{"compound": "Al8Mo3", "space_group": "C2/m", "system": "randomly placed Al atoms on Mo sites, Mo-site fraction 22%, overall site fraction 6.1/100", "method": "GGA-PBEsol", "density of states at the Fermi level [states/(eV atom)]": 0.32}